Compound & System & Functional & Remark & Energy relative to the polar Pca21 phase [meV per formula unit] \\
\hline
Y-doped t-HfO$_2$ (P42/nmc) with 6.25% cation substitution, 1.56% charge-compensating and 3.12% uncompensated O vacancies per O site & 0 GPa, Hf$_{30}$Y$_2$O$_{61}$ quasirandom supercell, single configuration & PBEsol & the same calculation in r2SCAN+rVV10 missed its lab check; an electronic state is unsure & 21.6 \\
vacancy-compensated Ca-doped ZrO$_2$ (monoclinic, P21/c) with 3.12% Ca on cation sites and 1.56% vacancies on O sites & 0 GPa, Zr$_{31}$CaO$_{63}$ quasirandom supercell, single configuration & r²SCAN & not checked against measurements & -44.8 \\
P21/c monoclinic phase of Hf$_{0.5}$Zr$_{0.5}$O$_2$ with Gd dopants on 12.5% of cation sites and Ta co-dopants on 12.5% & 0 GPa, Hf$_{12}$Zr$_{12}$Gd$_4$Ta$_4$O$_{64}$ quasirandom supercell, single configuration & r2SCAN+rVV10 & not checked against measurements & -16.4 \\
monoclinic P21/c HfO$_2$ with 6.25% Sn substitution on the cation sublattice and 3.12% uncompensated vacancies on the O sublattice & 0 GPa, Hf$_{30}$Sn$_2$O$_{62}$ quasirandom supercell, single configuration & PBEsol & not checked against measurements & -40.0 \\
non-polar Pbcn phase of HfO$_2$ with 12.5% of the cations replaced by Ga and 12.5% by Ta & 0 GPa, Hf$_{24}$Ga$_4$Ta$_4$O$_{64}$ quasirandom supercell, single configuration & PBEsol & not checked against measurements & 3.4 \\
centrosymmetric orthorhombic (Pbcn) HfO$_2$ with Ni dopants on 6.25% of the metal sites and dopant-compensating vacancies on 3.12% of the O sites & 0 GPa, Hf$_{30}$Ni$_2$O$_{62}$ quasirandom supercell, single configuration & PBEsol & not checked against measurements & 81.0 \\
antipolar orthorhombic (Pbca) Hf0.5Zr0.5O2 with Sb on 12.5% of the cation sites and compensating vacancies on 3.12% of the O sites & stress-free, one quasi-random Hf14Zr14Sb4O62 cell & PBEsol & not checked against measurements & 13.6 \\
antipolar orthorhombic (Pbca) ZrO$_2$ doped with 6.25 cat.% Yb, charge-compensated by oxygen vacancies on 1.56% of the O sites & 0 GPa, Zr$_{30}$Yb$_2$O$_{63}$ quasirandom supercell, single configuration & PBEsol & not checked against measurements & -7.3 \\
antipolar Pbca phase of ZrO$_2$ with 9.38% Ce substitution on the cation sublattice & 0 GPa, Zr$_{29}$Ce$_3$O$_{64}$ quasirandom supercell, single configuration & HSE06 on r2SCAN+rVV10 geometries & not checked against measurements & -1.4 \\
antipolar Pbca phase of Hf$_{0.5}$Zr$_{0.5}$O$_2$ with 12.5% Te substitution on the cation sublattice & 0 GPa, Hf$_{14}$Zr$_{14}$Te$_4$O$_{64}$ quasirandom supercell, single configuration & r2SCAN+rVV10 & not checked against measurements & 10.7 \\
antipolar orthorhombic (Pbca) ZrO$_2$ doped with 9.38 cat.% Cd, charge-compensated by oxygen vacancies on 4.69% of the O sites & 0 GPa, Zr$_{29}$Cd$_3$O$_{61}$ quasirandom supercell, single configuration & r²SCAN & not checked against measurements; the polar phase is strongly distorted & -21.6 \\
Lu,Ta co-doped antipolar orthorhombic Pbca Hf$_{0.5}$Zr$_{0.5}$O$_2$ with 3.12% Lu and 3.12% Ta on the cation sites & 0 GPa, Hf$_{15}$Zr$_{15}$LuTaO$_{64}$ quasirandom supercell, single configuration & r2SCAN+rVV10 & not checked against measurements & -17.1 \\
Ni-doped tetragonal (P42/nmc) ZrO$_2$ with Ni on 9.38% of cation sites and compensating vacancies on 4.69% of O sites & 0 GPa, Zr$_{29}$Ni$_3$O$_{61}$ quasirandom supercell, single configuration & r2SCAN+rVV10 & this method missed its lab check & -38.2 \\
Be-doped tetragonal (P42/nmc) Hf$_{0.5}$Zr$_{0.5}$O$_2$ with Be on 9.38% of cation sites and compensating vacancies on 4.69% of O sites & 0 GPa, Zr$_{15}$Hf$_{14}$Be$_3$O$_{61}$ quasirandom supercell, single configuration & PBEsol & the same calculation in r2SCAN+rVV10 missed its lab check & -64.9 \\
antipolar Pbca phase of HfO$_2$ with 3.12% Sn substitution on the cation sublattice & 0 GPa, Hf$_{31}$SnO$_{64}$ quasirandom supercell, single configuration & PBEsol & not checked against measurements & -16.1 \\
antipolar Pbca phase of ZrO$_2$ with 3.12% Ti substitution on the cation sublattice & 0 GPa, Zr$_{31}$TiO$_{64}$ quasirandom supercell, single configuration & PBEsol & not checked against measurements & -10.1 \\